DFT results

| compound | symmetry | system | functional | remark | result |
|---|---|---|---|---|---|
| low-cristobalite SiO2 (101) facet terminated by single silanols at 4.9/nm² | - | Hf atom (in C4H15HfN2O3Si; bonded to 3 O and N, and to 2 O of the surface) of the adsorbed product of the step Hf-O-H* + SiH(NMe2)3 → Hf-O-SiH(NMe2)2* + HNMe2 (earlier: HfCl4 binds at O-H and loses Cl as HCl, then H2O replaces the grafted group's Cl with OH, releasing HCl (three times)), coverage 0.61 per nm² | HSE06 ΔSCF on r²SCAN+rVV10 geometries | its lab check passed, but had no case like this; its calibration, in a metal, may not carry over; the product may have lower forms; less sure for a transition metal in a compound | Hf 4f7/2 binding energy (referenced to the vacuum level of the adsorbate-free surface, calibrated to one measured line) 22.57 eV |
| OH-terminated amorphous Al2O3 (7.2 OH nm⁻²) | - | surface Al atom (bonded to 5 O, and to N of the adsorbate; 1.9 Å below the adsorbate-free surface's top heavy atom) beside intact adsorbed pyridine, coverage 0.90 per nm² | r²SCAN on r²SCAN+rVV10 geometries | one small patch, and a learned potential made the glass; the surface is metastable, as it has a lower form | Bader atomic charge q(Al) in the electronic ground state 2.51 e; QTAIM charge of Al in the presence of the core hole, including the hole's charge 2.94 e |
| aqueous [VOCl(OH)2(H2O)]⁻ | - | trigonal bipyramidal, doublet | B3LYP-D4/C-PCM with no outer waters | - | V–Cl bond length 2.392 Å; d(V–O_oxo) 1.618 Å; V–O distance to the hydroxido ligand 1.893 Å; bond length R(V–OH₂) 2.143 Å |
| zinc-blende InP | - | oxygen substituting for phosphorus (O_P), net spin 0 μB at charge +1 and 1 μB at charge 0 | HSE06 hybrid DFT | such barriers missed their lab check, and real ones can be far lower | classical electron capture barrier at charge +1 from the configuration coordinate diagram 0.02 eV; Marcus barrier for electron capture in charge state +1 0.02 eV; Eb (Marcus), hole capture, q = 0 2.14 eV |
| SiO2/Si(001) (model 2) | - | O atom (bonded to 2 Si at 1.63 to 1.65 Å with an angle of 143°; 4.8 Å from the defect's centre; 0.6 Å into the amorphous SiO2 from the interface) at a regular Si-Si bond with added S (charge 0; 1.6 Å into the Si from the interface) in a stack | PBEsol ΔSCF on HSE06 geometries | atoms' shifts narrowly missed their lab check; one small model of the interface; the passivant doesn't stay bonded at the defect; the named bond stays whole, and another breaks | O 1s binding energy shift relative to the average inside the defect-free amorphous SiO2 -0.88 eV; ΔE_init(O 1s) relative to the mean binding energy inside defect-free a-SiO2 0.07 eV; O 1s binding energy shift arising from final-state effects, relative to the average line inside the amorphous SiO2 in the absence of the defect -0.95 eV |
| one Li atom on free-standing monolayer h-BN with a 21.8° tilt boundary of pentagons and heptagons, with N-N bonds | - | where it lands from below | r²SCAN+rVV10 | - | Bader effective charge of Li, positive for electron loss 0.22 e; Li magnetic moment (Hirshfeld) 0.71 Bohr magnetons; total spin moment of the cell 1 Bohr magnetons; minimum Li–N distance 2.20 Å |
| CH3CH(CH3)NC(CH3)(O)NC(CH3)CH3* → CH3CH(CH3)NC(CH3)O* + CH3C(CH3)N* on Co(0001) | - | - | rev-vdW-DF2 | this method missed its lab check | activation barrier relative to the adsorbed reactant 0.13 eV |
| additional F atom in a-Ru50Ta50 | - | in one cell, at the most stable site, with nearby atoms Ta 2.09, Ta 2.20, Ta 2.30, Ta 2.42 Å away | r2SCAN meta-GGA | a learned potential made the glass | fluorine vibrational wavenumber in the fixed host (lowest of three modes) 214 cm^-1; rigid-host ν_vib(F) for the middle of the three modes 296 cm^-1; F vib. freq. (highest of 3, fixed host) 427 cm^-1 |
| hydroxylated monoclinic ZrO2(-111), with 2.3 terminal OH, 2.3 bridging OH and 2.3 H2O per nm² | - | reaction O-H* + HfCl4 → O-HfCl3* + HCl (first ligand exchange), 1.33 nm² cell | RPBE//r²SCAN+rVV10 | r2SCAN+rVV10 missed its lab check on barriers; a higher saddle may lie on the way; a lower path may exist | relative energy of the TS (separated reactants = 0) 0.29 eV; reverse activation energy relative to the adsorbed products 0.46 eV |
| short-circuited TiC(001)/BaTiO3(001)/TiC(001) heterostructure with BaTiO3 in the tetragonal P4mm phase | - | 17 cation planes thick, ending in BaO, rock-salt TiC strained to fit the film, abrupt single-domain model | r²SCAN+rVV10 | the same calculation in HSE06 missed its lab check; the electrode is strained by up to 8.2%; carriers spilled into the film in r2SCAN+rVV10, so barriers and fields reflect a pinned band edge, not the interface | electron barrier Φe at the interface with negative bound polarization charge -0.21 eV; electron injection barrier at the electrode to which the polarization points 0.10 eV; depth of the valence-band maximum below the electrode Fermi level (P away from the interface) 2.44 eV; p-type Schottky barrier with polarisation pointing towards the interface 2.14 eV |
| reaction ScI* → Sc* + I* on Al/Sc-terminated Al3Sc(111) precovered with 13.8 Al per nm² | - | 1.16 nm² cell | rev-vdW-DF2 | this method missed its lab check on clean surfaces' barriers; the saddle has no imaginary mode on a rigid slab | activation barrier relative to the adsorbed reactant 1.10 eV; transition-state energy relative to the separately adsorbed products 0.05 eV |
| HfO2:(Ta,N) in the polar Pca2₁ phase, 12.5% cation-site Ta and 6.25% anion-site N | - | stress-free, one quasi-random Hf28Ta4O60N4 cell, lowest unconstrained path found for polarization reversal in 32 formula units | r2SCAN meta-GGA | not checked against measurements | barrier height for polarization switching 64.5 meV per formula unit |
| low-density a-InGaZnO4 (ρ = 5.53 g/cm³) | - | O atom (neighbours Ga at 1.94 Å (which has 4 O), Zn at 2.04 Å (4 O), In at 2.26 Å (4 O), In at 2.32 Å (6 O); 2.91 Å from the defect) at an O vacancy holding one H (charge +1; as H on metal; the missing O was bonded to 2 In and 1 Zn; nearest metals In at 1.9 Å, In at 2.0 Å, In at 3.2 Å, Zn at 3.4 Å and In at 3.4 Å) | LAK on r²SCAN geometries | such values missed their lab check; a learned potential made the glass; includes a lasting rearrangement of the glass; the sign means little, as η is near 1 | ¹⁷O quadrupole coupling constant (C_Q) -3.17 MHz; electric field gradient asymmetry parameter 0.99 |
| H-passivated GaN(0001), except at the reaction site | - | reaction C2H5* + H* → C2H6(g) (recombinative desorption) at two neighbouring top atoms (Ga-C2H5 and Ga-H), H on three top atoms in four, 1.05 nm² cell | HSE06-D3(BJ)//r²SCAN+rVV10 | not checked against measurements | E_rxn to fully separated products 2.37 eV; ΔE_rxn (adsorbed products, before desorption) 2.01 eV; desorption energy of the gaseous product 0.36 eV |
| FeAl | Pm-3m | (100) cleavage | r2SCAN meta-GGA | this method missed its lab check; a lower, probably false magnetic state was set aside; leaves out plastic flow and lattice trapping | Griffith fracture toughness K_Ic (min. over crack front orientations) 1.20 MPa m^0.5; maximum Griffith mode-I fracture toughness over crack-front directions 1.24 MPa m^0.5 |
| cleavage of the Al–N(CH3)2 bond in Al(N(CH3)2)(acac)* to form Al(acac)* and N(CH3)2* on Al/Ir-terminated IrAl(110) | - | acac: acetylacetonate | optB88-vdW//rev-vdW-DF2 | the same calculation in rev-vdW-DF2 missed its lab check | activation barrier relative to the adsorbed reactant 1.24 eV |
| capture of a free electron by vapor-phase Ni(OH)2 with dissociation to Ni(OH)⁻ + OH | - | - | B2GP-PLYP-D3(BJ)//ωB97X-D3(BJ) | not checked against measurements; a ground state's spin is unsure | thermochemical reaction threshold ΔE(0 K) 3.26 eV |
| the aqueous cleavage of the Si-Si bond of SiH(SiH3)2-SiH3 (a cluster model of silicon) by acid hydrolysis with H3O⁺ | - | 3 further explicit waters, etchant at 1 mol/L, direct path with no adduct | ωB97M-V/SMD//B3LYP-D4 | this method missed its lab check; probably too high, as the hydronium must stay beside the bond | electronic energy change on forming the reactant complex from the isolated reactants -19.7 kJ/mol; electronic energy of the transition state relative to the separated reactants (Si-O forms, Si-Si breaks and 2 H transfers) 132.3 kJ/mol; E_elec(PC) rel. to isolated reactants -59.7 kJ/mol |
| reaction Ti(N(CH3)2)* → Ti* + N(CH3)2* on Al-terminated γ-TiAl(110) | - | - | harmonic transition-state theory on optB88-vdW//rev-vdW-DF2 | the same calculation in rev-vdW-DF2 missed its lab check on barriers | log10 of the forward rate constant in s⁻¹ at 200 °C 2.0; log10 of the forward rate constant in s⁻¹ at 300 °C 3.9; log10 of the forward rate constant in s⁻¹ at 400 °C 5.2; log10 of the reverse rate constant in s⁻¹ at 300 °C, per site at unit coverages 9.3 |
| second transition state in the aqueous oxidation of the Si-Si bond of Si(SiH3)F2-SiH3 (a cluster model of silicon) by H2O2 with HCl | - | 3 further explicit waters, etchant at 1 mol/L, its parts already together, multistep oxidation; at this point: Si-O forms, Si-Si breaks, O-O breaks and H transfer | B3LYP-D4/C-PCM | - | silicon–silicon separation along the bond to the leaving group 2.423 Å; imag. freq. (abs. value) 451 cm^-1 |
| [Fe(H2O)6]³⁺ + C5H8NO2⁻ ⇌ [Fe(C5H9NO2)(OH)(H2O)4]²⁺ + H2O in water | - | ligand, in any protonation state: L-prolinate | ωB97M-V/SMD//B3LYP-D4 with 12 explicit outer waters | this method missed its lab check; the method's mean absolute error on like measurements is 1.8 log units | log stability constant (log₁₀ K) at 25 °C 8.9; standard Gibbs energy of reaction (ΔrG°) at 25 °C -50.9 kJ/mol |
| gas-phase dissociation AlMe(iPr)⁻ → AlMe + iPr⁻ | - | - | ωB97M-V//ωB97X-D3(BJ) | not checked against measurements | ΔE of dissociation at 0 K 2.60 eV |
| transition state of the gas-phase abstraction Rh(cod)Cp + H → Rh(cyclo[CH2CH2CHCHCH2CHCHCH])Cp + H2 | - | doublet path; cod: 1,5-cyclooctadiene | ωB97X-D3(BJ) | - | unsigned imaginary frequency νi 1335 cm^-1; total Hirshfeld charge of the reactant 1 fragment 0.05 e; summed atomic spin populations Σρ_spin of the reactant 1 fragment 0.52 |
| H transfer to the surface (H2O* → OH* + H*) on the Si-terminated (112) slab of tetragonal MoSi2 with a preadsorbed O layer of 12.1 atoms nm⁻² | - | 1.24 nm² cell | rev-vdW-DF2 | this method missed its lab check on clean surfaces' barriers; the surface itself rearranges; the layer rearranges into a higher form than its reference, and a lower one may exist; the layer has a lower arrangement that the search missed; may include a further rebuilding of the surface | transition-state energy relative to the separately adsorbed products 1.55 eV |
| aqueous Zr(OH)2F-OZr(OH)3 + HF + H3O⁺ reaction (Zr–O cleavage, ZrO2 cluster model) | - | 3 further explicit waters, etchant at 1 mol/L, its parts already together, a path on which the metal first binds the new group | r²SCAN-D4/SMD//B3LYP-D4 | this method missed its lab check; the change with temperature is unreliable; the metal has fewer neighbors than in many solids, so may react far more easily than its film; the metal may hold too few waters; ωB97M-V's barriers on metals are below measured ones; forms with a further bridge, which can be much lower, were left out | log10(k_Eyring/s⁻¹) per bond at 80 °C with 1 mol/L pre-associated etchant 5.0 |
| HCl on β-Si3N4(0001) terminated by 6.0 Si-H plus 6.0 NH per nm² | - | coverage 0.67 per nm², intact | RPBE-D3//r²SCAN+rVV10 | not checked against measurements | adsorption energy (negative if bound) -0.35 eV |
| zinc-blende GeSi | - | interstitial palladium atom (Pd_i) | r2SCAN meta-GGA | - | Bader charge of the Pd atom in charge state 0 -0.45 e |
| the aqueous cleavage of the Si-N bond of Si(NH2)3-N(SiH3)2 (a cluster model of silicon nitride) by water (helped by H2PO4⁻) | - | 3 further explicit waters, etchant at 1 mol/L, associative path | ωB97M-V/SMD//B3LYP-D4 | this method missed its lab check; probably overstates the barrier, as another protonated group would leave first; a lower path may exist; ωB97M-V's Si-N barriers are far below those from measured etch rates | in vacuo electronic energy contribution to the free energy of activation at 25 °C 310.8 kJ/mol; continuum solvation correction ΔΔG_solv to the free-energy barrier at 25 °C -163.6 kJ/mol; contribution of the zero-point energy change to the free energy of activation at 25 °C -17.9 kJ/mol; thermal enthalpy part of the Gibbs energy barrier at 25 °C 3.1 kJ/mol; entropic component of the activation free energy (−TΔS, 25 °C) -9.0 kJ/mol |
| wurtzite AlN with 4.17% Mg and 2.08% Ta on the cation sublattice | - | stress-free, one quasi-random Al45Mg2TaN48 cell, uniform polarization reversal through the layered hexagonal structure | DFT-LDA | not checked against measurements | barrier height for polarization switching 161.8 meV per formula unit; energy of the switched state relative to the initial state, with the dopant sites unchanged 1.2 meV per formula unit; spontaneous polarization Ps (half the switched charge along c) 133.3 μC/cm² |
| amorphous InGaZnO_x (In/Ga/Zn molar ratio 2/3/1) | - | O atom (bonded to 2 Ga and 2 Zn at 1.88 to 2.12 Å), defect-free, quenched sample 1 | r2SCAN meta-GGA | such values missed their lab check; a learned potential made the glass | ¹⁷O quadrupole coupling constant (C_Q) -3.05 MHz; electric field gradient asymmetry parameter 0.40 |
| Σ77 (8-23)[11-2] symmetric tilt grain boundary in fcc Rh | - | - | LAK + Landauer transport | the same calculation in r2SCAN missed its lab check; a lower structure may exist | areal resistance 0.277 fΩ m²; average reflection probability R 39.7 %; Landauer conductance per unit area 1.435 ×10¹⁵ S/m² |
| electron-induced ion-pair dissociation of gaseous SnH2(CO) into CO⁺ and SnH2⁻ | - | - | ωB97M-V//ωB97X-D3(BJ) | not checked against measurements | thermochemical reaction threshold ΔE(0 K) 13.46 eV |